1. Hf(MeCp)2Me(OMe) adsorbed on amorphous SiO2 with 2.1 OSiMe3 and 2.1 OH per nm², coverage 0.69 per nm², intact: ωB97M-V//r2SCAN+rVV10 (remark: not checked against measurements; one small patch, and a learned potential made the glass; the surface is metastable, as it has a lower form) E_slab+ads − E_slab − E_ads,free -1.26 eV
2. MeOH adsorbed on Si(111), with one CH3 on each top Si atom, coverage 0.87 per nm², intact: HSE06-D3//r2SCAN+rVV10 (remark: not checked against measurements) E_slab+ads − E_slab − E_ads,free -0.18 eV
3. AsH3 on the chlorinated monoclinic HfO2(-111) slab, terminal Cl at 2.3 nm⁻² and bridging Cl at 6.9 nm⁻², coverage 0.76 per nm², intact: rev-vdW-DF2//r2SCAN+rVV10 (remark: not checked against measurements) E_slab+ads − E_slab − E_ads,free -0.20 eV
4. SiHCl3 adsorbed on bare Mo(110), coverage 0.89 per nm², intact: rev-vdW-DF2 (remark: the same calculation in r2SCAN+rVV10 missed its lab check; at best metastable, as a reacted form is lower in r2SCAN+rVV10) E_slab+ads − E_slab − E_ads,free -0.62 eV
5. S adatom on amorphous Al2O3 with 7.2 OH/nm², coverage 0.90 per nm²: ωB97M-V//r2SCAN+rVV10 (remark: not checked against measurements; one small patch, and a learned potential made the glass; the surface is metastable, as it has a lower form; at best metastable, as a reacted form is lower in r2SCAN+rVV10) E_slab+ads − E_slab − E_ads,free -1.54 eV